trifluoroacetylacetone (enol) adsorbed on bare TiN(100), coverage 0.86 per nm², intact | r2SCAN+rVV10 (remark: this method missed its lab check; at best metastable, as a reacted form is lower in r2SCAN+rVV10) | adsorption energy E_ads (negative = exothermic): -2.92 eV
substitutional Hf on the Zr site in freestanding 1T-ZrS2 monolayer | HSE06 (remark: such sites, shapes and spins missed their lab check) | net spin magnetic moment (q = +2): 0.0 μ_B | shortest Hf–S bond length, charge state +2: 2.46 Å | Hf Bader charge, charge state +2: 2.24 e | net spin magnetic moment (q = 0): 0.0 μ_B | shortest Hf–S bond length, charge state 0: 2.55 Å | Hf Bader charge, charge state 0: 2.29 e
bare Ru(0001) surface, reaction Hf(OtBu)4 → Hf(OtBu)3* + OtBu* (Hf(OtBu)4 = tetrakis(tert-butoxo)hafnium), 1.57 nm² periodic slab model | r2SCAN+rVV10 (remark: not checked against measurements) | E(adsorbed products) − E(separated reactants), with the surface annealed: -3.35 eV
GaP [F-43m], interstitial helium at an intrinsic stacking fault on the (111) plane, charge state 0 | HSE06 on r2SCAN geometries (VASP) (remark: not checked against measurements) | ΔE_seg, most favourable site in the fault, negative values favouring segregation: -0.219 eV